Simulation summary

TbMnSb₂ (space group P4/nmm), -1.2% (001) biaxial strain
functional: GGA-PBEsol
N(E) within ~0.2 eV of E_F: 2.312 states/eV per atom
spin polarisation near the Fermi level: -61.86 %
maximum spin magnetic moment on a single atom: 5.810 Bohr magnetons
E(ε) − E(0): 2.887 meV atom⁻¹
average in-plane stress (tensile positive): -1.739 GPa

Ni₃Al (space group Cmmm)
functional: PBEsol+SOC
N(E) within ~0.2 eV of E_F: 0.900 states/eV per atom

TaW₂S₆ (space group Cm)
functional: LDA
N(E) within ~0.2 eV of E_F: 0.309 states/eV per atom

FePdNi (space group C2/m)
functional: AM05
N(E) within ~0.2 eV of E_F: 0.770 states/eV per atom
spin polarisation near the Fermi level: -61.99 %
maximum spin magnetic moment on a single atom: 2.889 Bohr magnetons

MgLu₃Rh₃Cu₂ (space group Amm2), +1.6% (001) biaxial strain
functional: GGA-PBEsol
N(E) within ~0.2 eV of E_F: 0.430 states/eV per atom
E(ε) − E(0): 4.036 meV atom⁻¹
average in-plane stress (tensile positive): 2.357 GPa

H2V2O5 (space group C2/m)
functional: GGA-PBEsol
N(E) within ~0.2 eV of E_F: 0.294 states/eV per atom
spin polarisation near the Fermi level: 90.81 %
maximum spin magnetic moment on a single atom: 0.994 Bohr magnetons

LaPtGe₂ (space group Cmcm), uniaxial [010] strain of +3.6%
functional: GGA-PBEsol
N(E) within ~0.2 eV of E_F: 0.360 states/eV per atom
E(ε) − E(0): 8.554 meV atom⁻¹
applied uniaxial stress (σ > 0 for tension): 3.594 GPa

Zr₂GeSb₃ (space group P4̄m2)
functional: r²SCAN
N(E) within ~0.2 eV of E_F: 0.327 states/eV per atom